Crystal, Space group, Case, Method, Result
ZnAg2Sr2, No. 12, -, DFT (PBEsol), length of lattice vector a 7.456 angstrom; unit cell dimension b 9.648 angstrom; unit-cell parameter c 4.528 angstrom; density 5.837 g/cm³; ⟨dNN⟩ 2.937 angstrom; average distance from Ag to its 3 nearest neighbors 2.792 angstrom
AlGa6As5Sb2, No. 160, "point defect Ge_Al, 1 of 4 replaced", DFT (r2SCAN), "length of lattice vector a 4.124 angstrom; unit-cell parameter c 70.36 angstrom; ⟨dNN⟩ (dopant site, 4-fold coordination) 2.643 angstrom; ΔV/V (per-atom volumes) 0.448 %"